When polar orthorhombic (Pca21) ZrO2 with Nd on 6.25% of the cation sites and compensating vacancies on 1.56% of the O sites ((001) film at -2% biaxial strain, one quasi-random Zr30Nd2O63 cell) is calculated with r2SCAN+rVV10, the effective CN of Nd is 6.5, the mean bond length around Nd is 2.340 Å, the effective CN of Zr is 6.7, the mean bond length around Zr is 2.129 Å, the effective CN of O is 3.3 and the mean bond length around O is 2.133 Å.